DFT results

[r2SCAN+rVV10] bare Mo(110), Cl atom (bonded to 3 Mo of the surface; one of 2 alike) of the adsorbed product of the step WCl4* → WCl3* + Cl* (earlier: WCl5 dissociates at its bond to Cl), coverage 0.89 per nm² (remark: the product may have lower forms): shortest adsorbate–surface Cl–Mo distance = 2.50 Å, d_max(Cl–Mo_surf) = 2.61 Å, height relative to the topmost heavy atom of the surface before adsorption = 2.0 Å